{"compound": "zinc sulfide (ZnS)", "space_group": "P63mc", "system": "(11-20) PSF, displacement vector 1/2[1-101]", "method": "r2SCAN", "remark": "not checked against measurements", "planar fault energy [mJ/m²]": 392}